{"formula": "La2In", "sg": "Pnma", "case": "(001)-oriented surface, 4.9 Å thick", "xc": "r²SCAN", "computed band gap [eV]": 0.00}
{"formula": "ordered PbS0.25Se0.25Te0.5", "sg": "Cm", "case": "(010)-oriented surface, 8.8 Å thick", "xc": "HSE", "ionization potential [eV]": 4.95}
{"formula": "MgSiO3 post-perovskite", "sg": "Cmcm", "case": "substitutional Pt impurity at the Si site, substitution level 1/6", "xc": "r²SCAN", "remark": "doubtful: two programs disagree under PBEsol", "substitution energy [eV]": 6.96}
{"formula": "IrCo2", "sg": "P-6m2", "xc": "GGA-PBEsol", "remark": "not the ground state", "lowest optical phonon at the zone centre (negative if imaginary) [cm⁻¹]": 63.78}
{"formula": "Sc4PtNi3", "sg": "R-3m", "xc": "MACE-MPA-0 (machine-learned potential)", "bulk modulus [GPa]": 115}
{"formula": "ordered Zr0.5Ti0.5Se1.5Te0.5", "sg": "Pm", "case": "neutral Te antisite on the Ti site (next to 6 Se), 24-atom simulation cell, with respect to the elemental phases", "xc": "HSE06+D3(BJ)", "remark": "doubtful: it includes the strain energy of another functional's geometry", "formation energy [eV]": 3.75}
{"formula": "Ca4Al3Si", "sg": "Pmm2", "case": "substitutional Zn impurity at the Si site, substitution level 1/4", "xc": "r²SCAN", "lattice constant a [Å]": 4.339, "lattice constant b [Å]": 4.397, "lattice constant c [Å]": 11.45, "mean distance from the doped site to its 2 nearest neighbours [Å]": 2.595, "change in volume per atom [%]": 0.627}
{"formula": "Zr3Sb4", "sg": "I4/mmm", "xc": "GGA-PBEsol", "density of states within about 0.4 eV of the Fermi level [states/eV per atom]": 0.523, "shear modulus (Hill average) [GPa]": 57.30, "Young's modulus (Hill average) [GPa]": 140.5, "elastic constant C11 [GPa]": 148.4, "elastic constant C12 [GPa]": 90.27, "elastic constant C13 [GPa]": 38.79}
{"formula": "Ca3MgIn4", "sg": "P4/mmm", "xc": "HSEsol", "density of states within about 0.2 eV of the Fermi level [states/eV per atom]": 0.308}
{"formula": "Ca2PdAu", "case": "(110) film, about 10 Å thick", "xc": "r²SCAN", "work function [eV]": 2.76}
{"formula": "Nb3TeI7", "sg": "P3m1", "case": "sheet, 1 layer", "xc": "r2SCAN+D3(BJ)", "cleavage energy [J/m2]": 0.30}
{"formula": "LaY4Al2", "case": "(11-20)-cut slab, approximately 8 Å thick, indexed in the ordered unit cell, with Ga on the outermost Al sites", "xc": "HSE", "work function [eV]": 3.37}
{"formula": "BaWN3", "sg": "C2/m", "case": "substitutional Se impurity at the N site (next to 1 N), substitution level 1/18", "xc": "r²SCAN", "mean distance from the doped site to its nearest neighbour [Å]": 1.916, "change in volume per atom [%]": 2.585}
{"formula": "CsCrSe2", "sg": "R-3m", "xc": "GGA-PBEsol", "elastic Debye temperature [K]": 253.4}
{"formula": "Rh2ZnIn2", "sg": "P4/mbm", "case": "(100)-oriented surface, 9.8 Å thick", "xc": "r2SCAN+SOC", "remark": "doubtful: it includes the strain energy of another functional's geometry", "surface energy [J/m2]": 1.76}
{"formula": "rutile GeO2", "case": "substitutional Be impurity at the Ge site, substitution level 1/8", "xc": "r²SCAN", "substitution energy [eV]": 3.20}
{"formula": "Ga3BN3P", "sg": "P3m1", "case": "neutral Ga vacancy (site 1 of 3), supercell size: 32 atoms", "xc": "CAM-B3LYP", "remark": "doubtful: the moment doesn't fit the electron count, so bands are partly filled on this k-mesh", "computed widest gap near the Fermi level [eV]": 0.600, "computed gap between filled and empty levels [eV]": 0.000, "net spin moment of the cell [μB]": 2, "largest spin moment on one atom [μB]": 0.487}
{"formula": "O3-LiMoO2", "case": "(10-10)-oriented surface, 6.4 Å thick", "xc": "GGA-PBEsol", "density of states within about 0.2 eV of the Fermi level [states/eV per atom]": 0.398}
{"formula": "CsZnBr3", "sg": "C2/m", "case": "(001)-oriented surface, 11.6 Å thick", "xc": "r²SCAN", "computed smallest direct gap [eV]": 4.610}
{"formula": "arsenopyrite-type IrN2", "case": "substitutional Ta impurity at the Ir site, substitution level 1/12", "xc": "HSE", "computed widest gap near the Fermi level [eV]": 0.979, "computed gap between filled and empty levels [eV]": 0.979}
{"formula": "Sc3Pd2Cu", "sg": "P-3m1", "case": "(10-10) surface, 4.0 Å film", "xc": "HSE", "remark": "doubtful: it includes the strain energy of another functional's geometry", "surface energy [J/m2]": 1.43}
{"formula": "ScCo6Ge4Si2", "sg": "P6/mmm", "xc": "PET-OMat-S (machine-learned potential)", "elastic constant C44 [GPa]": 78.18, "Poisson's ratio (Hill average)": 0.262, "longitudinal speed of sound in a polycrystal [km/s]": 6.320, "transverse speed of sound in a polycrystal [km/s]": 3.588, "elastic Debye temperature [K]": 507.4}
{"formula": "Pt4NiAg", "sg": "P4/mmm", "case": "(110)-oriented surface, 5.8 Å thick", "xc": "HSE", "remark": "doubtful: it includes the strain energy of another functional's geometry", "surface energy [J/m2]": 1.83}
{"formula": "LaY2Fe8Ni", "sg": "R3m", "xc": "r²SCAN", "volume [Å³/atom]": 16.0}
{"formula": "Co", "sg": "P6/mmm", "case": "(10-11)-oriented surface, 9.8 Å thick", "xc": "DFT-LDA", "magnetic moment [μB/atom]": 1.64}
{"formula": "V4Cr", "sg": "R-3m", "case": "(10-11)-oriented surface, 6.9 Å thick", "xc": "HSE", "work function [eV]": 3.66}
{"formula": "K2Pb2Ge2O7", "sg": "P-3", "xc": "HSE", "lattice constant a [Å]": 5.801, "lattice constant c [Å]": 8.042, "density [g/cm³]": 5.313, "mean distance to the nearest neighbour [Å]": 1.982, "shortest distance between two atoms [Å]": 1.745}
{"formula": "Rb3ScF6", "sg": "Fm-3m", "xc": "SevenNet-0 (machine-learned potential)", "volume [Å³/atom]": 20.7}
{"formula": "ScTi2N2", "sg": "Immm", "case": "(010)-oriented surface, 8.2 Å thick", "xc": "DFT-LDA", "work function [eV]": 3.43}
{"formula": "Sr2TiCrO6", "sg": "Fm-3m", "case": "substitutional N impurity at the O site, substitution level 1/24", "xc": "GGA-PBEsol", "density of states within about 0.4 eV of the Fermi level [states/eV per atom]": 0.251, "spin polarisation near the Fermi level [%]": 96.72, "net spin moment of the cell [μB]": 7, "largest spin moment on one atom [μB]": 1.672}
{"formula": "LiPoO2Br", "sg": "P21/m", "xc": "HSE", "volume [Å³/atom]": 18.8}
{"formula": "CaY2O2", "sg": "I4/mmm", "case": "(100)-oriented surface, 9.7 Å thick", "xc": "GGA-PBEsol", "remark": "doubtful", "density of states within about 0.2 eV of the Fermi level [states/eV per atom]": 0.662}